{"formula": "C₅H₁₀N₂S₅", "sg": "P1̄", "xc": "r²SCAN+rVV10", "H–N nearest-neighbor distance [Å]": 1.02, "C–H nearest-neighbor distance [Å]": 1.09, "C–N nearest-neighbor distance [Å]": 1.31, "C–S nearest-neighbor distance [Å]": 1.66}